compound	case	method	remark	¹⁷O C_Q [MHz]
InGaZnO4 in the amorphous state	O atom (bonded to 1 In, 1 Ga and 1 Zn; 3.51 Å from the defect) at interstitial H (charge -1; as a hydroxyl; nearest metals Zn at 2.4 Å, Ga at 2.5 Å, Ga at 2.5 Å, In at 2.7 Å and Zn at 3.2 Å)	LAK on r²SCAN geometries	such values missed their lab check; a learned potential made the glass; metals trap two of the electrons, and in HSE06 such forms are almost never as stable as charge +1; includes a lasting rearrangement of the glass	4.11